DFT results

According to r²SCAN, MgCa2P2 [Cmc2_1] has a net moment of 0.00 μB/atom.
According to r²SCAN, MoV2TiC4 [P3m1] has a net moment of 0.00 μB/atom.
According to r²SCAN+rVV10, Bi2PbO4Br2 [Ccce] has a net moment of 0.00 μB/atom.
According to r²SCAN, NiCo4Hf3B2 [P4/mbm] has a net moment of 0.32 μB/atom.
According to r²SCAN+U, Li2CoTcO4 [P-1] has a net moment of 0.38 μB/atom.
According to r²SCAN+rVV10, H3OI [R3m] has a net moment of 0.00 μB/atom.
At the r²SCAN level, LaRb3F6 [P-3m1] shows a net moment of 0.00 μB/atom.
At the r²SCAN level, LuTaW2B8 [P6/mmm] shows a net moment of 0.00 μB/atom.
According to optB86b-vdW, PSI3 [P2_1/m] has a net moment of 0.00 μB/atom.
According to r²SCAN, PdF2 [Im-3m] has a net moment of 0.00 μB/atom.
At the GGA-PBE level, Li2SiSe3 [Cmc2_1] shows a net moment of 0.00 μB/atom.
At the r²SCAN level, InAuSm [P-62m] (remark: 4f moments left out) shows a net moment of 0.00 μB/atom.